At the r²SCAN level, NiFe (space group Pmmn) shows an Im ε_inter at ħω = 3 eV of 15 and an Im ε_inter at ħω = 5 eV of 5.6. At the r2SCAN+U level, WTaO₄ (space group Cmmm) shows a magnetic moment of 0.0 μB/atom. According to HSE, VRbCs₂F₆ (space group R-3m) has a calculated E_g of 3.7 eV. At the r2SCAN+rVV10 level, CuBaSb (space group I4₁md) shows an elastic constant C11 of 92.6 GPa, an elastic constant C12 of 25.8 GPa, an elastic constant C13 of 28.9 GPa, an elastic constant C33 of 109 GPa, an elastic constant C44 of 30.0 GPa and an elastic constant C66 of 29.7 GPa.